First-principles data

According to DFT-r2SCAN, a (111)-oriented surface of Ti3Te (Pm-3m) (film thickness 9.4 Å) has a DOS within ~0.2 eV of E_F of 1.085 states/eV per atom.

According to HISS, NiSiSe (Pca21) has a theoretical min. direct gap of 1.033 eV and a hole conductivity effective mass (directional harmonic mean) of 0.291 m_e.